Simulation summary

Fe<sub>2</sub>NbTaSb<sub>2</sub> in Pm by r²SCAN → electron mass (normal to the ab plane) 0.33 m_e, electron mass (along b) 0.41 m_e, electron mass (along a) 0.42 m_e
SrAu6In2Al2 in C2/m by r²SCAN → width of hyperbolic range 0.00 eV, mean interband ε2 from 800 to 2500 nm 50
InYBr<sub>6</sub> in C2 by r2SCAN + spin-orbit coupling → valence spin splitting 0.00 meV, valence spin splitting coefficient α 0.10 eV Å, conduction spin splitting 0.00 meV, conduction spin splitting coefficient α 0.07 eV Å
ScTiIrZn in F-43m by r²SCAN → colour CIELAB (L*) 73, colour CIELAB (a*) 2, colour CIELAB (b*) 14, colour CIELAB (C*) 14